Relaxed structures from a DFT study of these cases, among others:
- a bilayer of boron phosphide on WSSe (S-W-Se from the bottom) in AbA Ba stacking; sites lettered from the bottom, anions in capitals, strained to a common lattice
- a bilayer of boron phosphide on WSSe (S-W-Se from the bottom) in AbA Cb stacking; sites lettered from the bottom, anions in capitals, strained to a common lattice
- a bilayer of boron phosphide on WSSe (S-W-Se from the bottom) midway between AbA Ba and AbA Cb stacking; sites lettered from the bottom, anions in capitals, strained to a common lattice
- a bilayer of boron phosphide on WSSe (S-W-Se from the bottom) in AbA Ac stacking; sites lettered from the bottom, anions in capitals, strained to a common lattice
- a bilayer of boron phosphide on WSSe (S-W-Se from the bottom) sliding from AbA Ba to AbA Cb stacking; sites lettered from the bottom, anions in capitals, strained to a common lattice
- a bilayer of boron phosphide on WSSe (S-W-Se from the bottom) with its upper layer shifted 1/6 of the cell's long diagonal from AbA Ac stacking; sites lettered from the bottom, anions in capitals, strained to a common lattice
- a bilayer of boron phosphide on WSSe (S-W-Se from the bottom) with its upper layer shifted 5/12 of the cell's long diagonal from AbA Ac stacking; sites lettered from the bottom, anions in capitals, strained to a common lattice
- a bilayer of boron phosphide on WSSe (S-W-Se from the bottom) with its upper layer shifted 7/12 of the cell's long diagonal from AbA Ac stacking; sites lettered from the bottom, anions in capitals, strained to a common lattice

They can include metastable forms, forms that only their symmetry keeps from distorting, and reference structures, such as a clean host or a free molecule. Many lattices were held, and may come from another functional.

A free-standing sheet (1 B, 1 P, 1 S, 1 Se and 1 W atoms), relaxed in r2SCAN+rVV10:
5
Lattice="2.7858 -1.6084 0 2.7858 1.6084 0 0 0 21" pbc="T T F"
S 0 0 6.946
W 1.857 0 8.485
Se 0 0 10.194
P 0 0 14.077
B 3.714 0 14.075

A free-standing sheet (1 B, 1 P, 1 S, 1 Se and 1 W atoms), relaxed in r2SCAN+rVV10 with the layers' lateral shift held:
5
Lattice="2.7858 -1.6084 0 2.7858 1.6084 0 0 0 21" pbc="T T F"
S 0.001 0 7.01
W 1.857 0 8.549
Se 5.57 0 10.258
P 0.929 0 14.009
B 4.642 0 14.009

A free-standing sheet (1 B, 1 P, 1 S, 1 Se and 1 W atoms), relaxed in r2SCAN+rVV10:
5
Lattice="2.7858 -1.6084 0 2.7858 1.6084 0 0 0 21" pbc="T T F"
S 0 0 7.062
W 1.857 0 8.601
Se 0 0 10.31
B 0 0 13.952
P 1.857 0 13.953

A free-standing sheet (1 B, 1 P, 1 S, 1 Se and 1 W atoms), relaxed in r2SCAN+rVV10 with the layers' lateral shift held:
5
Lattice="2.7858 -1.6084 0 2.7858 1.6084 0 0 0 21" pbc="T T F"
S 0 0 7.062
W 1.857 0 8.601
Se 0 0 10.31
B 0.465 0 13.96
P 2.321 0 13.959

A free-standing sheet (1 B, 1 P, 1 S, 1 Se and 1 W atoms), relaxed in r2SCAN+rVV10 with the layers' lateral shift held:
5
Lattice="2.7858 -1.6084 0 2.7858 1.6084 0 0 0 21" pbc="T T F"
S 0 0 7.083
W 1.857 0 8.622
Se 0 0 10.331
B 0.929 0 13.953
P 2.786 0 13.951

A free-standing sheet (1 B, 1 P, 1 S, 1 Se and 1 W atoms), relaxed in r2SCAN+rVV10 with the layers' lateral shift held:
5
Lattice="2.7858 -1.6084 0 2.7858 1.6084 0 0 0 21" pbc="T T F"
S 0.001 0 7.12
W 1.857 0 8.659
Se 5.571 0 10.368
B 1.393 0 13.916
P 3.25 0 13.91

A free-standing sheet (1 B, 1 P, 1 S, 1 Se and 1 W atoms), relaxed in r2SCAN+rVV10:
5
Lattice="2.7858 -1.6084 0 2.7858 1.6084 0 0 0 21" pbc="T T F"
S 0 0 7.15
W 1.857 0 8.689
Se 0 0 10.398
B 1.857 0 13.897
P 3.714 0 13.889

A free-standing sheet (1 B, 1 P, 1 S, 1 Se and 1 W atoms), relaxed in r2SCAN+rVV10 with the layers' lateral shift held:
5
Lattice="2.7858 -1.6084 0 2.7858 1.6084 0 0 0 21" pbc="T T F"
S 5.57 0 7.026
W 1.857 0 8.565
Se 0.002 0 10.274
B 2.786 0 13.985
P 4.642 0 13.984

A free-standing sheet (1 B, 1 P, 1 S, 1 Se and 1 W atoms), relaxed in rev-vdW-DF2:
5
Lattice="2.7895 -1.6105 0 2.7895 1.6105 0 0 0 21" pbc="T T F"
S 0 0 6.974
W 1.86 0 8.524
Se 0 0 10.25
P 0 0 14.026
B 3.719 0 14.028

A free-standing sheet (1 B, 1 P, 1 S, 1 Se and 1 W atoms), relaxed in rev-vdW-DF2 with the layers' lateral shift held:
5
Lattice="2.7895 -1.6105 0 2.7895 1.6105 0 0 0 21" pbc="T T F"
S 0.001 0 7.035
W 1.86 0 8.584
Se 5.578 0 10.311
P 0.931 0 13.964
B 4.649 0 13.965

A free-standing sheet (1 B, 1 P, 1 S, 1 Se and 1 W atoms), relaxed in rev-vdW-DF2:
5
Lattice="2.7895 -1.6105 0 2.7895 1.6105 0 0 0 21" pbc="T T F"
S 0 0 7.087
W 1.86 0 8.636
Se 0 0 10.363
B 0 0 13.906
P 1.86 0 13.909

A free-standing sheet (1 B, 1 P, 1 S, 1 Se and 1 W atoms), relaxed in rev-vdW-DF2 with the layers' lateral shift held:
5
Lattice="2.7895 -1.6105 0 2.7895 1.6105 0 0 0 21" pbc="T T F"
S 0 0 7.088
W 1.859 0 8.637
Se 0.001 0 10.365
B 0.465 0 13.912
P 2.324 0 13.914

A free-standing sheet (1 B, 1 P, 1 S, 1 Se and 1 W atoms), relaxed in rev-vdW-DF2 with the layers' lateral shift held:
5
Lattice="2.7895 -1.6105 0 2.7895 1.6105 0 0 0 21" pbc="T T F"
S 0 0 7.108
W 1.859 0 8.658
Se 0 0 10.385
B 0.93 0 13.908
P 2.789 0 13.904

A free-standing sheet (1 B, 1 P, 1 S, 1 Se and 1 W atoms), relaxed in rev-vdW-DF2 with the layers' lateral shift held:
5
Lattice="2.7895 -1.6105 0 2.7895 1.6105 0 0 0 21" pbc="T T F"
S 0.001 0 7.147
W 1.86 0 8.697
Se 5.578 0 10.424
B 1.395 0 13.871
P 3.254 0 13.86

A free-standing sheet (1 B, 1 P, 1 S, 1 Se and 1 W atoms), relaxed in rev-vdW-DF2:
5
Lattice="2.7895 -1.6105 0 2.7895 1.6105 0 0 0 21" pbc="T T F"
S 0 0 7.179
W 1.86 0 8.729
Se 0 0 10.456
B 1.86 0 13.849
P 3.719 0 13.834

A free-standing sheet (1 B, 1 P, 1 S, 1 Se and 1 W atoms), relaxed in rev-vdW-DF2 with the layers' lateral shift held:
5
Lattice="2.7895 -1.6105 0 2.7895 1.6105 0 0 0 21" pbc="T T F"
S 5.578 0 7.053
W 1.86 0 8.602
Se 0.002 0 10.329
B 2.79 0 13.941
P 4.649 0 13.936

A free-standing sheet (1 B, 1 P, 1 S, 1 Se and 1 W atoms), relaxed in optB86b-vdW:
5
Lattice="2.7894 -1.6105 0 2.7894 1.6105 0 0 0 21" pbc="T T F"
S 0 0 6.974
W 1.86 0 8.524
Se 0 0 10.25
P 0 0 14.026
B 3.719 0 14.028

A free-standing sheet (1 B, 1 P, 1 S, 1 Se and 1 W atoms), relaxed in optB86b-vdW with the layers' lateral shift held:
5
Lattice="2.7894 -1.6105 0 2.7894 1.6105 0 0 0 21" pbc="T T F"
S 0.001 0 7.034
W 1.86 0 8.584
Se 5.577 0 10.311
P 0.93 0 13.965
B 4.648 0 13.966

A free-standing sheet (1 B, 1 P, 1 S, 1 Se and 1 W atoms), relaxed in optB86b-vdW:
5
Lattice="2.7894 -1.6105 0 2.7894 1.6105 0 0 0 21" pbc="T T F"
S 0 0 7.086
W 1.86 0 8.636
Se 0 0 10.362
B 0 0 13.906
P 1.86 0 13.91

A free-standing sheet (1 B, 1 P, 1 S, 1 Se and 1 W atoms), relaxed in optB86b-vdW with the layers' lateral shift held:
5
Lattice="2.7894 -1.6105 0 2.7894 1.6105 0 0 0 21" pbc="T T F"
S 0 0 7.087
W 1.859 0 8.636
Se 0.001 0 10.363
B 0.465 0 13.915
P 2.324 0 13.916

A free-standing sheet (1 B, 1 P, 1 S, 1 Se and 1 W atoms), relaxed in optB86b-vdW with the layers' lateral shift held:
5
Lattice="2.7894 -1.6105 0 2.7894 1.6105 0 0 0 21" pbc="T T F"
S 0 0 7.107
W 1.859 0 8.657
Se 0 0 10.384
B 0.93 0 13.909
P 2.789 0 13.906

A free-standing sheet (1 B, 1 P, 1 S, 1 Se and 1 W atoms), relaxed in optB86b-vdW with the layers' lateral shift held:
5
Lattice="2.7894 -1.6105 0 2.7894 1.6105 0 0 0 21" pbc="T T F"
S 0.001 0 7.146
W 1.86 0 8.696
Se 5.578 0 10.423
B 1.395 0 13.872
P 3.254 0 13.861

A free-standing sheet (1 B, 1 P, 1 S, 1 Se and 1 W atoms), relaxed in optB86b-vdW:
5
Lattice="2.7894 -1.6105 0 2.7894 1.6105 0 0 0 21" pbc="T T F"
S 0 0 7.178
W 1.86 0 8.728
Se 0 0 10.454
P 3.719 0 13.836
B 1.86 0 13.85

A free-standing sheet (1 B, 1 P, 1 S, 1 Se and 1 W atoms), relaxed in optB86b-vdW with the layers' lateral shift held:
5
Lattice="2.7894 -1.6105 0 2.7894 1.6105 0 0 0 21" pbc="T T F"
S 5.577 0 7.052
W 1.86 0 8.601
Se 0.002 0 10.328
B 2.79 0 13.942
P 4.648 0 13.937

A free-standing sheet (1 B, 1 P, 1 S, 1 Se and 1 W atoms), relaxed in LDA:
5
Lattice="2.759 -1.5929 0 2.759 1.5929 0 0 0 21" pbc="T T F"
S 0 0 7.002
W 1.839 0 8.535
Se 0 0 10.242
P 0 0 13.991
B 3.679 0 13.998

A free-standing sheet (1 B, 1 P, 1 S, 1 Se and 1 W atoms), relaxed in LDA with the layers' lateral shift held:
5
Lattice="2.759 -1.5929 0 2.759 1.5929 0 0 0 21" pbc="T T F"
S 0.001 0 7.071
W 1.84 0 8.604
Se 5.517 0 10.312
P 0.92 0 13.916
B 4.598 0 13.921

A free-standing sheet (1 B, 1 P, 1 S, 1 Se and 1 W atoms), relaxed in LDA:
5
Lattice="2.759 -1.5929 0 2.759 1.5929 0 0 0 21" pbc="T T F"
S 0 0 7.131
W 1.839 0 8.664
Se 0 0 10.372
B 0 0 13.849
P 1.839 0 13.851

A free-standing sheet (1 B, 1 P, 1 S, 1 Se and 1 W atoms), relaxed in LDA with the layers' lateral shift held:
5
Lattice="2.759 -1.5929 0 2.759 1.5929 0 0 0 21" pbc="T T F"
S 0 0 7.131
W 1.839 0 8.664
Se 0.001 0 10.372
B 0.46 0 13.858
P 2.299 0 13.857

A free-standing sheet (1 B, 1 P, 1 S, 1 Se and 1 W atoms), relaxed in LDA with the layers' lateral shift held:
5
Lattice="2.759 -1.5929 0 2.759 1.5929 0 0 0 21" pbc="T T F"
S 0 0 7.153
W 1.839 0 8.686
Se 0 0 10.395
B 0.92 0 13.85
P 2.759 0 13.843

A free-standing sheet (1 B, 1 P, 1 S, 1 Se and 1 W atoms), relaxed in LDA with the layers' lateral shift held:
5
Lattice="2.759 -1.5929 0 2.759 1.5929 0 0 0 21" pbc="T T F"
S 0.001 0 7.199
W 1.839 0 8.732
Se 0 0 10.441
B 1.38 0 13.801
P 3.219 0 13.785

A free-standing sheet (1 B, 1 P, 1 S, 1 Se and 1 W atoms), relaxed in LDA:
5
Lattice="2.759 -1.5929 0 2.759 1.5929 0 0 0 21" pbc="T T F"
S 0 0 7.233
W 1.839 0 8.766
Se 0 0 10.475
B 1.839 0 13.776
P 3.679 0 13.757

A free-standing sheet (1 B, 1 P, 1 S, 1 Se and 1 W atoms), relaxed in LDA with the layers' lateral shift held:
5
Lattice="2.759 -1.5929 0 2.759 1.5929 0 0 0 21" pbc="T T F"
S 5.517 0 7.094
W 1.839 0 8.627
Se 0.001 0 10.335
B 2.76 0 13.889
P 4.598 0 13.879

A free-standing sheet (1 B, 1 P, 1 S, 1 Se and 1 W atoms), relaxed in r2SCAN+rVV10 with the layers' lateral shift held:
5
Lattice="2.7858 -1.6084 0 2.7858 1.6084 0 0 0 21" pbc="T T F"
S 2.786 1.607 7.05
W 1.857 0 8.589
Se 2.786 -1.607 10.298
B 0.929 0.403 13.957
P 2.786 0.401 13.956
